First-principles data

[DFT-HSE06] RuB4 (P42/nmc): calculated band-gap energy = 2.38 eV
[r2SCAN+rVV10] AlSiP (Pmn21): theoretical density = 2.33 g/cm³, decomposition energy (negative if stable) = 57 meV per atom, atomisation energy per atom = 4.46 eV atom⁻¹
[r2SCAN+rVV10] Ca2CdBi2 (Pnma): net magnetic moment μ = 0.00 μB per atom
[r2SCAN+U] Na2PbNiO4 (P4122): calculated lowest direct bandgap = 1.47 eV
[DFT-r2SCAN] SrSnO2 (Pc): theoretical density = 5.69 g/cm³, atomisation energy per atom = 4.88 eV atom⁻¹
[DFT-r2SCAN] BaSr2BiF4 (P4mm): energy width ΔE of the transparent range above the lowest plasmon resonance = 1.38 eV, width of the energy window where the principal components of Re ε differ in sign = 1.81 eV, chroma in the L*a*b* color space = 54, L* colour parameter = 54, color coordinate a* = 39, CIELAB yellow-blue coordinate b* = 37
[r2SCANh] V2SiO5 (Fddd): net magnetic moment μ = 0.00 μB per atom
[DFT-r2SCAN] MnP-type PdSi (Pnma): elastic shear modulus = 67 GPa, Young's modulus (Y) = 178 GPa